crystal & system & theory & remark & result \\
\hline
initially bare TiN(100), after adding 8.4 Cl per nm² & one impact of a neutral 25 eV Ar atom, incident along the normal, aimed at a point 0.1 Å from the highest atom, which is Cl, on a line that passes 0.10 Å from Cl 2.2 Å above the top and 0.10 Å from Ti at the top, slab at 0 K, depths below the host's highest atom, negative above it & r2SCAN molecular dynamics & one trajectory, not a mean & E$_{kin}$ of the slab at 62.6 fs 9.03 eV; E$_{kin}$ of the slab at 85.7 fs 7.61 eV; E$_{kin}$ of the slab at 108.1 fs 11.27 eV; E$_{kin}$ of the slab at 129.8 fs 10.93 eV; E$_{kin}$ of the slab at 170.4 fs 8.99 eV; E$_{kin}$ of the slab at 294.2 fs 7.09 eV \\
β-Si$_{3}$N$_{4}$ (0001) with 6.0 NH$_{2}$ and 6.0 NH per square nanometre, in which 6.0 NH$_{2}$ per square nanometre have been exchanged for Cl & one impact of a neutral 25 eV Ar atom, normal incidence, aimed 0.1 Å from the highest Si atom, on a line passing 1.00 Å from an Cl 1.7 Å above the top and 0.10 Å from an Si 0.1 Å below the top, slab at 0 K, depths below the host's highest atom, negative above it & r2SCAN molecular dynamics & one trajectory, not a mean & E$_{kin}$ of the slab at 37.6 fs 11.07 eV; E$_{kin}$ of the slab at 49.6 fs 7.78 eV; E$_{kin}$ of the slab at 112.5 fs 9.84 eV; E$_{kin}$ of the slab at 156 fs 8.24 eV; E$_{kin}$ of the slab at 177 fs 8.16 eV; E$_{kin}$ of the slab at 214.5 fs 7.42 eV \\